DFT results

| Crystal | Space group | Method | Bulk modulus [GPa] |
|---|---|---|---|
| Sr2CaFe3Si6 | C2/m, No. 12 | PBEsol | 95 |